## monoclinic WTiNb2O8 (Cm, monoclinic)
DFT (LDA) results
remark: doubtful: it includes the strain energy of another functional's geometry
enthalpy of formation: -2.73 eV/atom

## orthorhombic Fe2Sm3Ge7 (Cmmm, orthorhombic)
DFT-PBE results
enthalpy of formation: -0.56 eV/atom

## InSi2TaO8 (I-4m2)
revTPSS results
remark: doubtful: it includes the strain energy of another functional's geometry
enthalpy of formation: -2.52 eV/atom

## orthorhombic CoCeCaO4 (Aem2, orthorhombic)
DFT (LDA) results
enthalpy of formation: -2.84 eV/atom

## trigonal Zn6S5Se (P3m1, trigonal)
DFT-r2SCAN results
enthalpy of formation: -0.96 eV/atom

## trigonal GeBi3SbSe7 (P3m1, trigonal)
DFT (LDA) results
enthalpy of formation: -0.32 eV/atom

## orthorhombic Cu7Ag2NiIn2 (Pmm2, orthorhombic)
DFT-PBE results
remark: doubtful: it includes the strain energy of another functional's geometry
enthalpy of formation: 0.13 eV/atom

## trigonal Zn2Cd3BeS6 (P3m1, trigonal)
DFT (LDA) results
remark: doubtful: it includes the strain energy of another functional's geometry
enthalpy of formation: -0.75 eV/atom